Computed values

The point defect C_N in Ca₄GeN₄ (P2₁/c, no. 14) (4e site (0.4, 0.52, 0.61)) was studied in r2SCAN with HSE06 band edges (remark: further charges may be stable), where its ZPL position for hole capture by a center of charge -1 equals 1.64 eV, its Franck–Condon relaxation energy on hole trapping by the -1 charge state equals 0.48 eV, its peak emission energy E_em for hole capture at charge -1 (if radiative) equals 1.16 eV and its free-to-bound emission linewidth at 300 K (hole capture in charge state -1) equals 0.44 eV.

Within r²SCAN, a dilute Sn impurity in Zn₃IrCa (P4/nmm, no. 129) (remark: it replaces Zn) is found to have a dissolution enthalpy under solute-saturated conditions of 0.79 eV and a ΔV of 9.0 Å³ per solute atom.

S vacancy in Ga2S3 (Imm2) (site 2a at 0 0 0.24) was studied in DD-RSH-CAM (remark: further charges may be stable), where its (+2/0) CTL above the VBM equals 0.47 eV, its (+2/0) CTL below the CBM equals 2.68 eV, its (0/-2) CTL above the VBM equals 2.58 eV and its (0/-2) CTL below the CBM equals 0.56 eV.

Within r2SCAN with HSE06 band edges, the point defect Vac_O in tetragonal WCaSr₂O₆ (4e site (0, 0, 0.27)) (remark: further charges may be stable; The perfect crystal gains by a distortion that a defect or a carrier set off in another calculation, so it is probably unstable at 0 K, and these numbers are for the undistorted form) is found to have an unpaired-spin count for q = +2 of 0.00, an unpaired-spin count for q = +1 of 1 and an unpaired-spin count for q = 0 of 0.00.

Within r²SCAN, the (0001) surface plane of Ir₃YB₂ (P6/mmm, no. 191) (outermost layer half a plane of YB₂, subsurface 3 Ir) is found to have a change in distance of the outermost B atoms from the slab midplane on relaxation of -0.31 Å and a change in distance of the outermost Y atoms from the slab midplane on relaxation of -0.04 Å.

Nd on Cu's site in CuGa2AsS2 (I-4m2) (in the growth that favours it most) was studied in r2SCAN with HSE06 band edges (remark: further charges may be stable), where its energy of formation for net charge +2 with the electron chemical potential at the VBM equals 1.22 eV, its energy of formation for net charge +1 with the electron chemical potential at the VBM equals 2.34 eV and its energy of formation for net charge 0 with the electron chemical potential at the VBM equals 3.29 eV.

A disordered solid solution of Sr₆YMn₀.₇₅Sc₀.₂₅(BO₃)₆ (P-1, no. 2) was studied in r2SCAN+U, where its mean absolute spin magnetic moment within Mn atomic spheres equals 3.40 μB.

A disordered solid solution of Mo₃S₃Se (R-3, no. 148) was studied in r²SCAN, where its mean separation between nearest-neighbor molybdenum and sulfur atoms equals 2.44 Å and its mean separation between nearest-neighbor molybdenum and selenium atoms equals 2.58 Å.

The (010) surface plane of β-dicalcium silicate (P2₁/c, no. 14) (outermost layer half a plane of Ca₂O₂, subsurface CaO₂, Si, 2 O, Si, CaO₂ and Ca₂O₂, from the bulk band edges) was studied in r²SCAN, where its ionization energy equals 5.0 eV.

Au₃Sr₂Si (Pmm2, no. 25) was studied in r²SCAN, where its minimum gold–silicon bond distance d_min equals 2.47 Å, its shortest Au–Au bond length equals 2.80 Å, its minimum strontium–gold bond distance d_min equals 3.21 Å and its minimum strontium–silicon bond distance d_min equals 3.29 Å.

The point defect Snᵢ in beta-tin monosulfide was studied in HSE (remark: further charges may be stable; By its imaginary polar vibration the perfect crystal would distort at 0 K, and these numbers are for the undistorted form), where its (+2/+1) CTL above the VBM equals 0.57 eV, its (+2/+1) CTL below the CBM equals 0.00 eV, its (+1/0) CTL above the VBM equals 0.57 eV and its (+1/0) CTL below the CBM equals 0.00 eV.

Within r2SCAN+rVV10 with HSE06 band edges, interstitial Te in wurtzite MgTe (P63mc) is found to have a (+2/+1) CTL above the VBM of 0.41 eV, a (+2/+1) CTL below the CBM of 2.97 eV, a (+1/0) CTL above the VBM of 0.60 eV, a (+1/0) CTL below the CBM of 2.77 eV, a (0/-2) CTL above the VBM of 2.37 eV and a (0/-2) CTL below the CBM of 1.00 eV.